- gas-phase reaction SnH2(OMe2) → SnH2 + Me2O: CCSD(T)//PBE0-D3(BJ) (remark: not checked against measurements) DH_298 (bond dissociation enthalpy) 64.2 kJ mol⁻¹